Computed values

## Si dangling bond (backed by three O) with added OH near the interface of SiO2 on Si0.75Ge0.25(110) strained to Si, 4.3 Å deep in a-SiO₂, measured from interface 2
HSE06 results
remark: one site in one model
net spin moment, q = 0: 0.00 μ_B